Q: What does DD-r2SCAN give for a Mo interstitial (Mo_i) in zinc blende AsGa (in its lowest form at each charge)?
A: The transition level above valence band (+2/+1) is 0.35 eV, the pressure coefficient of the transition level's height above the valence band (+2/+1) is -22 meV/GPa and the pressure coefficient of the transition level's depth below the conduction band (+2/+1) is 136 meV/GPa.